Calculated properties

## monoclinic Ir6Er2B in Cm
DFT-PBE results
E_form: -0.62 eV/atom

## hexagonal ZrAsH in P63/mmc
DFT-PBE results
E_form: -0.82 eV/atom